First-principles data

crystal & theory & remark & log10 k$_{fwd}$ (s⁻¹) at 200 °C & log10 k$_{fwd}$ (s⁻¹) at 300 °C & log10 k$_{fwd}$ (s⁻¹) at 400 °C & 300 °C reverse rate constant per site at unit coverages, log10(k/s⁻¹) \\
\hline
*CH$_{2}$CHCCH$_{2}$O → *CHCHCCH$_{2}$O + *H over Ru(10$\bar{1}$5) & harmonic transition-state theory on optB88-vdW//rev-vdW-DF2 & the same calculation in rev-vdW-DF2 missed its lab check on barriers & 10.5 & 10.9 & 11.2 & 6.9 \\